HoPd2Si2 (I4/mmm) by r2SCAN => average QTAIM atomic volume of Ho 15.9 Å^3, average QTAIM atomic volume of Pd 18.6 Å^3, average QTAIM atomic volume of Si 15.4 Å^3